Simulation summary

PBEsol gives alpha-tungsten carbide (under +6.75% shear between [0001] and [11-20]) a minimum optical phonon frequency ω<sub>min</sub> at the Γ point (imaginary modes negative) of 507.4 cm^-1. MACE-MPA-0 (machine-learned potential) gives TaNi<sub>5</sub> [P-62m] (-3% uniaxial strain parallel to [0001]) a minimum optical phonon frequency ω<sub>min</sub> at the Γ point (imaginary modes negative) of 134.1 cm^-1. SevenNet-l3i5 (machine-learned potential) gives Nb<sub>4</sub>V<sub>2</sub>C<sub>3</sub> [P31m] a minimum optical phonon frequency ω<sub>min</sub> at the Γ point (imaginary modes negative) of 150.6 cm^-1. r2SCAN gives InSbO<sub>3</sub> [R3m] (at 1.5 GPa) a minimum optical phonon frequency ω<sub>min</sub> at the Γ point (imaginary modes negative) of 158.3 cm^-1, an average high-frequency dielectric constant of 4.129, a directionally averaged long-wavelength refractive index of 2.032 and a n<sub>e</sub> − n<sub>o</sub> of -0.071. LDA predicts that germanium ditelluride [P2<sub>1</sub>/c] has a minimum optical phonon frequency ω<sub>min</sub> at the Γ point (imaginary modes negative) of 26.97 cm^-1. HSE06 predicts that TaAu<sub>5</sub> [C2/m] has a minimum optical phonon frequency ω<sub>min</sub> at the Γ point (imaginary modes negative) of 40.21 cm^-1. r2SCAN+rVV10 gives PbGeCl<sub>2</sub>I<sub>2</sub> [P-1] (in the SnPbCl<sub>2</sub>I<sub>2</sub> lattice) a minimum optical phonon frequency ω<sub>min</sub> at the Γ point (imaginary modes negative) of 30.97 cm^-1. r2SCAN predicts that In<sub>7</sub>PAs<sub>6</sub> [R3m] ([11-20] axis strained by +2%, remaining dimensions unchanged) has a minimum optical phonon frequency ω<sub>min</sub> at the Γ point (imaginary modes negative) of 26.09 cm^-1. HISS predicts that ZnPd2In [Fm-3m] has a minimum optical phonon frequency ω<sub>min</sub> at the Γ point (imaginary modes negative) of 116.5 cm^-1. PBEsol gives Zn<sub>3</sub>PdAg [C2/c] (at 2.5 GPa) a minimum optical phonon frequency ω<sub>min</sub> at the Γ point (imaginary modes negative) of 50.39 cm^-1. r2SCAN gives TlBiF4 [R-3m] a minimum optical phonon frequency ω<sub>min</sub> at the Γ point (imaginary modes negative) of 32.24 cm^-1, an average high-frequency dielectric constant of 3.164, a directionally averaged long-wavelength refractive index of 1.779 and a n<sub>e</sub> − n<sub>o</sub> of 0.009. PET-OMat-S (machine-learned potential) predicts that corundum vanadium(III) oxide (+2% (11-20) biaxial strain) (remark: doubtful: it relaxed to a cell whose proportions differ from the given one's by over 8%) has a minimum optical phonon frequency ω<sub>min</sub> at the Γ point (imaginary modes negative) of 202.0 cm^-1. PET-MAD-S 1.6 (machine-learned potential) gives MgCdTeS [Pm] (under +3.6% shear between [001] and [010]) a minimum optical phonon frequency ω<sub>min</sub> at the Γ point (imaginary modes negative) of 27.81 cm^-1. PBEsol predicts that Na2ZnGeS3Te [No. 8] has a minimum optical phonon frequency ω<sub>min</sub> at the Γ point (imaginary modes negative) of 56.82 cm^-1. vdW-DF3-opt1 predicts that germanium tetrafluoride [I-43m] (at 2 GPa) has a minimum optical phonon frequency ω<sub>min</sub> at the Γ point (imaginary modes negative) of 158.5 cm^-1. PET-OMAD-S (machine-learned potential) predicts that NbZn<sub>2</sub>Al [P4/mmm] has a minimum optical phonon frequency ω<sub>min</sub> at the Γ point (imaginary modes negative) of 146.8 cm^-1.